formula & case & functional & remark & result \\
\hline
gas-phase dissociation ZrF4(NMe3)⁺ (in loosely held pieces) → ZrF3(NMe3) + F⁺ & - & ωB97M-V//ωB97X-D3(BJ) & not checked against measurements & dissociation energy at 0 K 15.58 eV \\
iPrOH adsorbed on θ-TaN(0001), with a full layer of NH in the places of the next N & coverage 1.12 per nm², intact & r2SCAN+rVV10 & an idealized termination & net Bader charge on the adsorbate -0.02 e; work function change on adsorption 0.20 eV \\
decomposition of the HCl adsorbate to Cl and H adatoms on silicon-terminated Mo$_5$Si$_3$(110) & - & rev-vdW-DF2 & not checked against measurements & reaction energy (each species adsorbed separately) -1.91 eV \\
In-Ga-Zn oxide (amorphous, 10:1:1 metal atomic ratio) & Zn atom (bonded to 5 O; 3.64 Å from the defect) at interstitial H (charge +1; as a hydroxyl; nearest metals Zn at 2.2 Å, In at 2.5 Å, In at 2.6 Å, In at 2.7 Å and In at 2.9 Å) & HSE06 on r2SCAN geometries & such values missed their lab check; a learned potential made the glass & quadrupole coupling C_Q of ⁶⁷Zn 20.1 MHz \\